Computed values

We ran TASK on r2SCAN geometries on the monoclinic β polymorph of Ga₂O₃ (C2/m) with Ga-site Se doping (site fraction 4.17%, dopant density 1.6×10²¹/cm³) (charge-neutral periodic doping, site bonded to 4 oxygen atoms, cell fixed to the undoped r2SCAN lattice, dopant site symmetry m, no spin-orbit interaction) (remark: not checked against measurements; another form is close in energy, and other methods may prefer it) and found that its Ω_cell × rms electron–dopant matrix element Mkk′ for k and k′ 0.67 Å⁻¹ apart at 1.21 eV from the band edge is 68 eV Å³.

When the first transition state in the aqueous cleavage of the Si-N bond of Si(NH2)F2-NHSiH3 (a cluster model of silicon nitride) by two HF (3 further explicit waters, etchant at 1 mol/L, its parts already together, associative path; at this point: Si-F forms) is calculated with ωB97M-V/SMD//B3LYP-D4, the Si–N(leaving group) Wiberg bond index is 0.89, the IAO-derived charge of the silicon center is 2.02 e and the IAO charge on the leaving N is -1.21 e.

We ran DFT-r2SCAN on an In atom (bonded to 6 O; 2.80 Å from the defect) at interstitial H (charge -1; as a hydroxyl; nearest metals In at 2.6 Å, In at 2.7 Å, Ga at 2.7 Å, In at 2.8 Å and In at 3.0 Å) in a-In–Ga–Zn–O with cation ratio In:Ga:Zn = 2:1:2 (remark: not checked against measurements; a learned potential made the glass; it may ionize in a larger cell; metals trap two of the electrons, and in HSE06 such forms are almost never as stable as charge +1; includes a lasting rearrangement of the glass; without the cell's charged background, about 0.2 eV higher per unit of positive charge; with the core hole its sign may differ) and found that its initial-state indium 1s core-electron binding energy minus its mean value in the film without defects is 0.14 eV and its defect-induced initial-state shift in the In 1s binding energy of the same atom is 0.15 eV.

We ran r2SCAN on HSE06 geometries on Mg on B's site next to a vacancy of N in h-BN (P63/mmc) (at the measured lattice, charge +1, spin 1/2, about Cs symmetry, nucleus: B with 3 N at 1.42 to 1.44 Å, 1.42 Å from the atom with the most spin, mean of 2 alike) and found that its ¹¹B quadrupolar coupling constant CQ is 3.81 MHz and its integrated spin magnetization in the atom's Voronoi volume is -0.001 electrons.

When one NO molecule in amorphous SiBCN network in which 8% of the atoms are hydrogen (simulation cell Si₂₈B₂₄N₅₄C₈H₁₀) (at one cell's bottleneck, in a ring of 2 Si, 5 B, 2 C and 5 N atoms, centred 1.23 Å from the nearest atom of the undisturbed glass, closest contact O to H 1.81 Å) is calculated with PBE0-D3(BJ) on r2SCAN+rVV10 geometries (remark: not checked against measurements; the glass is a bond-switching model; the search can miss sites where the gas takes an electron or reacts; for the intact gas, which may also react with the glass), the permeation energy barrier ΔE_perm (top of the easiest pathway through the glass, with the free gas as zero) is 1.52 eV and the bottleneck energy of the easiest diffusion path through the glass, relative to the most stable site is 1.84 eV.

When In₂O₃ (cubic, Ia-3) with a substitutional S content of 9.5×10²⁰/cm³ (2.08% of O lattice sites) (non-SOC calculation, ordered array of neutral impurities, host at its undoped r2SCAN lattice constants) is calculated with DFT-r2SCAN (remark: not checked against measurements), the v_doped/v_undoped (conduction band velocity, supercell folding corrected, at the filling level for one electron per dopant) is 1, the conduction-band unfolding weight at the nominal Fermi energy for one electron per impurity is 97 %, the S character of the conduction band at the Fermi level corresponding to one electron per dopant is 1.2 % and the CB weight on replaced host atom (undoped, at EF for n = N_dopant) is 0.9 %.

When dissolved Be in WC (P-6m2) (rich limits set by the pure elements or spontaneous vacancies, ignoring other compounds) is calculated with PBEsol on r2SCAN geometries (remark: not checked against measurements), the equilibrium activation energy for diffusion by the interstitial mechanism, relative to its most stable site (W-rich limit) is 5.14 eV and the equilibrium activation energy for diffusion by the interstitial mechanism, relative to its most stable site (C-rich limit) is 5.14 eV.

When the reaction Ge-Ge + NH3 → Ge-NH2 + H-Ge of one molecule with one Ge-Ge bond in amorphous-phase GeSe (cleaving one typical 2.64 Å bond, attacked Ge center with 2 Se and 1 Ge ligands, leaving Ge with 2 Se and 2 Ge, angles to the bond at the leaving atom 109°, 111° and 131°) is calculated with transition-state theory on r2SCAN+rVV10 (remark: not checked against measurements; a learned potential made the glass; other bonds change too; may be several orders of magnitude too high; includes a lasting rearrangement of the glass; no tunnelling or back reaction), the log₁₀ of the pseudo-first-order rate constant per bond in s⁻¹, in equilibrium with gas at 1 bar and 25 °C is -32.4.

When an O atom (bonded to 1 In and 1 Ga; to 1 In and 2 Ga without the defect; 2.92 Å from the defect) at interstitial H (charge -1; as H on metal; nearest metals Ga at 1.5 Å, Ga at 2.6 Å, Ga at 2.9 Å, In at 2.9 Å and Ga at 3.0 Å) in non-crystalline In-Ga oxide of metal composition In:Ga = 1:1 is calculated with DFT-r2SCAN (remark: such values missed their lab check; a learned potential made the glass; usually not the lowest form at this charge; includes a lasting rearrangement of the glass; the sign means little, as η is near 1), the ¹⁷O quadrupolar coupling constant C_Q is 4.63 MHz and the electric field gradient asymmetry parameter is 0.95.

When a substrate-free Hf₀.₅Zr₀.₅O₂ film with a thickness of 6 cation layers, cut parallel to the (001) plane of the polar Pca21 crystal (alternating hafnium and zirconium planes, polar c axis, 1 H₂O taken up for every 26 Å² of each face, faces designated by the polarization as cut) is calculated with r2SCAN+rVV10 (remark: not checked against measurements; the film left that phase as it relaxed, and what it became depends on the search; sensitive to the arrangement of H; the k-mesh can miss a band edge), the EA of the positively polarized surface is 2.22 eV and the electron affinity E_vac − EC on the side with negative bound polarization charge is 2.63 eV.

When a C atom (bonded to 3 Si at 1.78 Å; 2.0 Å from the defect's centre; 3.2 Å into the 4H-SiC from the interface at the C face (000-1) of 4H-SiC) at a Si vacancy (charge -3; spin moment 1 μB; 3.8 Å into the 4H-SiC from the interface at the C face (000-1) of 4H-SiC) in a stack of SiO₂/4H-SiC (polar faces) is calculated with PBEsol ΔSCF on HSE06 geometries (remark: atoms' shifts narrowly missed their lab check; one small model of the interface; the mean of any spin-split line), the ΔEB(C 1s) relative to the same atom in the defect-free system is -2.94 eV.

When adsorbed O₂ on Me-amd-precovered (2.4 nm⁻²) Ru(101̄5) (1.69 nm² cell, Me-amd: N,N'-dimethylacetamidinate) is calculated with optB88-vdW//rev-vdW-DF2 (remark: the same calculation in rev-vdW-DF2 missed its lab check on clean surfaces; an adsorbed state may be short-lived; it may split as it lands), the chemisorption or physisorption energy (negative if bound) is -2.37 eV.

When a C atom (bonded to H and 2 C; one of 3 alike) of intact adsorbed pyridine on aminated monoclinic HfO₂(001) (bridging NH₂: 3.8 nm⁻², bridging OH: 3.8 nm⁻²) (coverage 0.95 × 10¹⁴ cm⁻²) is calculated with r2SCAN ΔSCF on r2SCAN+rVV10 geometries (remark: its lab check passed, but had no case like this; the surface is metastable, as it has a lower form; less sure, as electrons probably drifted into a level that the hole pulls down), the C 1s binding energy (referenced to the vacuum level of the adsorbate-free surface, calibrated to one measured line) is 290.30 eV.

When an In atom (bonded to 5 O at 2.08 to 2.18 Å) in non-crystalline In-Zn oxide of metal composition In:Zn = 1:5 (sample 6, generated by quenching, no defect introduced) is calculated with r2SCAN with semicore states (remark: such values missed their lab check, which had only other elements; a learned potential made the glass), the ¹¹⁵In C_Q is 140 MHz.

When Cr/Rh(111) (single adatom) is calculated with RPBE (remark: the same calculation in r2SCAN+rVV10 missed its lab check on metal adatoms; functionals disagree on its spin), the adsorption energy referenced to the isolated gas-phase atom (negative if bound) is -2.730 eV.

We ran r2SCAN+rVV10//rev-vdW-DF2 on bond scission in adsorbed CH₃CCH₃ yielding CH₃CCH₂* + H* on the Ni/Si termination of NiSi(010) (Miller indices for b < a < c) (remark: not checked against measurements) and found that its reaction energy at infinite separation of the adsorbed species is -0.11 eV.

We ran r2SCAN+rVV10 on a 2-atom Au cluster on bare NiAl(110) (lowest flat-lying form) and found that its shortest Au-Au internuclear distance in the cluster is 2.86 Å, its d_min(Ni_surf) is 2.52 Å, its Q_Bader of the cluster is -1.33 e, its Hirshfeld-partitioned net spin moment on the supported cluster is 0.0 Bohr magnetons and its metal–support adhesion energy of the whole cluster, with the free cluster held in its adsorbed shape (positive if bound) is 5.47 eV.

We ran optB88-vdW//rev-vdW-DF2 on the SiH₂Cl–Cl bond-breaking step SiH₂Cl₂* → SiH₂Cl* + Cl* on Si-terminated TaSi₂(101̄2) with 7.9 CH₃O nm⁻² preadsorbed (cell cross-section 1.53 nm^2) (remark: the same calculation in rev-vdW-DF2 missed its lab check on clean surfaces' barriers; the surface itself rearranges; the layer rearranges into a lower form than its reference; an adsorbed state may be short-lived; it may split as it lands; the layer has a lower arrangement that the search missed; the saddle has no imaginary mode on a rigid slab; counts from the reactant's rearranged layer; the top may be too high, as its layer is in a higher form than the reactant's; the search may have missed a lower arrangement of the layer; may include a further rebuilding of the surface; a lower path, on which other bonds change too, may exist; the barrier may be too low, as DFT didn't follow the whole path) and found that its ETS − EIS, with the adsorbed reactant as initial state is 0.96 eV.

We ran r2SCAN on r2SCAN+rVV10 geometries on a C atom (bonded to 3 H, and to Ir of the surface) of intact adsorbed CH3 on Ir(111), with a quarter layer of O in fcc hollows (2×2) (coverage 0.98 per nm²) and found that its ground-state QTAIM charge of C is -0.16 e, its Bader charge of C with the core hole (hole charge included) is -1.11 e and its gain in QTAIM electron population of the adsorbate due to the core hole (exaggerates the charge transfer) is 0.67.

When In on the Sn site in inverse spinel dizinc stannate (P4₁22) (chemical potentials referenced to the elemental phases) is calculated with DFT-HSE06 (remark: not checked against measurements), the E_form (EF at midgap) is 1.79 eV, the stable charge state q at midgap EF is -1 e, the formation energy at the VBM for charge state +1 is 2.01 eV and the formation energy at the VBM for charge state -1 is 3.45 eV.

We ran ωB97X-D3(BJ) on the transition state of the gas-phase ligand exchange BCl2CH3 + Al(CH3)3 → BCl(CH3)2 + Al(CH3)2Cl (singlet path) and found that its absolute value of the imaginary frequency is 242 1/cm and its net charge of the first reactant fragment from Hirshfeld population analysis is 0.12 e.

We ran r2SCAN on HSE06 geometries on N on the O site adjacent to a H interstitial in θ-aluminum(III) oxide (charge +1, spin 1/2, on the O site with 3 Al at a mean 1.79 Å, about C1 symmetry, nucleus: O with 3 Al at 1.75 to 1.87 Å, 2.9 Å from the atom with the most spin) (remark: this charge is never the stable one; in a test radical the isotropic part was over 25% off the all-electron value) and found that its a_iso(¹⁷O) is -4.60 MHz and its A_dip(¹⁷O) (A∥ = A_iso + 2A_dip) is -4.31 MHz.

We ran r2SCAN + T-matrix and Boltzmann transport on Cl on Si's site in diamond cubic Si (Fd-3m) (charge +2, 1 unpaired electron, no free-carrier scattering, 1e20 defects/cm³) (remark: this method missed its lab check on dopants that give free carriers; leaves out scattering by the defect's spin or reorientation; rough, as an atom is too loosely held to be harmonic; its structure depends on the supercell's size) and found that its average defect scattering rate of 1 THz phonons from the force-constant difference alone is 9.6 ns⁻¹, its average defect scattering rate of 1.5 THz phonons from the force-constant difference alone is 820 ns⁻¹, its average defect scattering rate of 2 THz phonons from the force-constant difference alone is 32 ns⁻¹, its average defect scattering rate of 3 THz phonons from the force-constant difference alone is 96 ns⁻¹, its average defect scattering rate of 4 THz phonons from the force-constant difference alone is 180 ns⁻¹ and its average defect scattering rate of 6 THz phonons from the force-constant difference alone is 110 ns⁻¹.

When N on the O site in zircon-type ZrSiO₄ (charge +2, spin 1/2, about C1 symmetry, nucleus: Si with 3 O at 1.59 to 1.60 Å and 1 N at 1.83 Å, 1.83 Å from the atom with the most spin) is calculated with DD-PBE0 on HSE06 geometries (remark: a lower, rearranged state exists), the integrated spin magnetization in the atom's Voronoi volume is 0.000 electrons.